| compound | case | theory | remark | lowest principal static permittivity | middle principal static permittivity | highest principal static permittivity |
|---|---|---|---|---|---|---|
| Er-doped rutile TiO$_{2}$ with 1 Er replacing Ti and 1 interstitial H per 8 formula units | configuration: lowest energy found, geometry: stress-free, space group: P1, axes: ideal rutile with a ≤ b, single domain, 0 K, fixed strain | r2SCAN+rVV10 with PBEsol's Born charges and ε∞ | this method missed its lab check; the cell is polar, so this may be a frozen ferroelectric's response; undoped rutile TiO2 comes out much too soft | 31.6 | 73.3 | 105 |